Crystal & Symmetry & System & Method & Remark & Highest Γ-point phonon frequency [cm-1] \\
\hline
trigonal MgCdZnO$_3$ & P3m1, no. 156 & +4.5% uniaxial strain along [0001] & PBE+D3 & without LO-TO splitting & 570 \\